First-principles data

aniline adsorbed on bare amorphous InGaZnO4, 0.86 intact molecules per nm² by RPBE-D3//r2SCAN+rVV10 (remark: not checked against measurements; one small patch, and a learned potential made the glass) => adsorption energy (negative if bound) -1.80 eV
layered hexagonal GaN doped with 16.7 cat% Sc, held flat, +2% biaxial strain relative to the wurtzite phase's (0001) plane, one Ga40Sc8N48 SQS cell by r2SCAN+rVV10 => volume per cation site 22.49 Å³, c/a ratio 1.445, mean in-plane stress (positive if tensile) -9.9 GPa
beta-Si3N4 in P63/m, vacancy of Si next to interstitial O, charge -3, spin 1/2, about Cs symmetry, nucleus: Si with 4 N at 1.62 to 1.79 Å, 4.82 Å from the atom with the most spin by HSE06 (remark: the isotropic part lacks core polarization) => isotropic ²⁹Si hyperfine coupling a -2.37 MHz, axial ²⁹Si hyperfine coupling b (A∥ = a + 2b) -0.28 MHz
substitutional N at the O site in a-InGaZnO with In:Ga:Zn = 4:1:1, averaged over sites by DD-PBE0 (remark: a learned potential made the glass; not checked against measurements, and a related check on crystals missed; the sites that gave a value needn't be typical) => reaction energy of filling the O vacancy (negative if favourable) (from ½N2, charge +2 when empty and -1 when filled, Fermi level at the conduction band minimum) 0.76 eV